PET-OMat-S+D3(BJ) (machine-learned potential) predicts that CsPbBr2Cl (space group No. 123) (remark: doubtful: the cell and its end members may not have kept one structure) has a formation energy referenced to the Pm-3m phases of CsPbBr3 and CsPbCl3 of 1.306 meV atom⁻¹. MS2 predicts that a Fe atom occupying a Zn lattice site in hexagonal zinc(II) selenide (under +2% of biaxial strain in the (0001) plane, 25% Fe) has a M_tot per cell of 4 Bohr magnetons and a maximum local spin moment of 3.326 Bohr magnetons. PBE predicts that RuPtCu2Al8 (space group C222) has an average DOS within approximately ±0.4 eV of the Fermi level of 0.421 states/eV per atom. HSE06 predicts that PbSnSe2 (space group No. 25) has a computed E_gap of 0.00 eV. PBE gives Hf2TiVO8 (space group No. 6) a maximum local spin moment of 0.945 Bohr magnetons. PBEsol gives a (001)-oriented surface of ZrTi4N5 (space group No. 87) (8.7 Å film) an average DOS within approximately ±0.2 eV of the Fermi level of 0.474 states/eV per atom. PBEsol gives a (11-20)-oriented surface of In5PAs3Sb (space group No. 160) (6.5 Å film) a computed lowest direct bandgap of 0.543 eV. rigid-ion Morse (force field) gives Ti2SnO6 (space group No. 21) a G_Hill of 12.92 GPa, a polycrystalline Young's modulus (Hill) of 36.85 GPa and a maximum phonon frequency at Γ (simulation cell) of 947.1 1/cm. WC predicts that ZrGa2-type TiAl2 has a computed E_gap of 0.00 eV. PBEsol gives a film, in (100) orientation, of K2Au3 (about 7 Å thick, with Cu for the outermost Au) a mean distance to the closest neighbouring atom of 2.805 Å, a thickness t measured between outermost atomic centres of 5.191 Å and a distance from a substituted site to the nearest host atom in the film of 2.516 Å. PBEsol predicts that Rb2KAsF6 (space group Fm-3m) has a mean atomic volume of 18.6 A^3/atom. r²SCAN+D3(BJ) predicts that ZrSn3S8 (space group No. 164) has a mean atomic volume of 23.0 A^3/atom.